compound, system, method, remark, spin density integrated over the atom's Voronoi cell [electrons]
silicon, "Ga_{Si}–Sn_{Si} center, charge 0, spin 1/2, about C3v symmetry, nucleus: Si with 4 Si at 2.35 to 2.36 Å, 5.94 Å from the atom with the most spin, mean of 3 alike", r2SCAN on HSE06 geometries, probably depends on the cell's size, 0.011